Calculated properties

| compound | space group | system | method | remark | result |
|---|---|---|---|---|---|
| Al1 Bi1 Mg2 O6 | R3 | - | DFT-PBEsol | doubtful | hole mass (harmonic mean over directions) 2.196 m_e |
| InAl3BN5 | R3m | - | DFT-PBEsol | - | hole mass (harmonic mean over directions) 0.682 m_e |
| BaBiSe2F | P4/nmm | - | MS2 | - | hole mass (harmonic mean over directions) 0.222 m_e; median energy of the optical transitions 1.870 eV |
| indium(III) arsenate | P21/c | - | vdW-DF-cx | - | hole mass (harmonic mean over directions) 1.692 m_e |
| Ag1 In1 Se4 Si1 | I-4 | - | r2SCAN-L | - | hole mass (harmonic mean over directions) 1.138 m_e |
| Cd1 Pb4 Se3 Te2 | Cm | - | MGGAC | doubtful | hole mass (harmonic mean over directions) 0.396 m_e |
| Cu2 In1 Na1 Se4 Ti1 | P-42m | on the lattice of Cu2AgInTiSe4 | DFT-HSE06 | doubtful | hole mass (harmonic mean over directions) 1.393 m_e |
| PbIn2SnO6 | R-3 | - | TM | doubtful | hole mass (harmonic mean over directions) 1.435 m_e |
| Cd1 Li2 O4 Pb1 | P2/m | - | WC | - | hole mass (harmonic mean over directions) 1.053 m_e |
| C5H8O3 | C2/c | - | r2SCAN+D4 | doubtful | hole mass (harmonic mean over directions) 2.972 m_e |
| silver aluminum oxide | P63/mmc | +1.2% shear strain between [11-20] and [1-100] | rMGGAC | doubtful | hole mass (harmonic mean over directions) 2.915 m_e |
| Cl1 I1 Sr1 | C2/m | - | DFT (LDA) | doubtful | hole mass (harmonic mean over directions) 1.486 m_e |
| SrWO4 | P2/c | -1.5% uniaxial strain along [001] | DFT-PBEsol | - | hole mass (harmonic mean over directions) 1.766 m_e; energy relative to the unstrained cell 1.347 meV/atom; uniaxial stress, positive in tension -1.892 GPa |
| Al5 In1 Sb6 | Pm | +1% biaxial strain in the (001) plane, other dimensions held | DFT-PBEsol | - | hole mass (harmonic mean over directions) 0.148 m_e; energy relative to the unstrained cell 2.437 meV/atom; mean in-plane stress, positive in tension 1.245 GPa |
| Hf1 O6 Si2 | C222 | - | DFT-PBEsol | doubtful | hole mass (harmonic mean over directions) 1.982 m_e |
| Co1 H6 K1 Zn1 | P312 | - | DFT-PBEsol | - | hole mass (harmonic mean over directions) 2.440 m_e |